Simulation summary

Compound	Symmetry	System	Method	Result
SrAlVO5	C2/c, No. 15	neutral O monovacancy (4-fold site), 32-site supercell	r2SCAN+rVV10	net spin moment of the cell 2 μB; largest spin moment on one atom 1.189 μB
Mg4MoW3N8	Imm2, No. 44	-	DFT (r2SCAN)	electron effective mass 0.59 m_e
Sc3AuO6	P-1, No. 2	(100) facet, 9.6 Å thin film	N12-SX	ionization potential 6.52 eV
2H-tantalum(IV) sulfide	-	Gd substitutional on Ta, dopant: Gd, 12.5%	rVV10	lattice constant a 3.429 Å; lattice constant c 12.12 Å; mean distance from the doped site to its 6 nearest neighbours 2.674 Å; change in volume per atom 3.807 %